DFT results

According to r2SCAN+D3(BJ), ordered Mg0.2Zn0.8Se0.8Te0.2 in Cm, no. 8 has a theoretical energy gap of 1.84 eV. At the HSE03 level, the Ag3 Cu1 La4(110) surface in P4/mmm, no. 123 (7.8 Å film) shows a theoretical energy gap of 0.00 eV. At the LDA level, the (010) surface of Sc2NiAs in Amm2 (7.3 Å film) shows a theoretical energy gap of 0.00 eV. At the HISS level, the Al7 In6(10-11) surface in R-3m, no. 166 (4.8 Å film) shows a theoretical energy gap of 0.00 eV.